{"compound": "Si: silicon with 2 P added and 3 Si removed, structure 47dc16", "method": "PBEsol", "energy from the start [eV]": -0.22}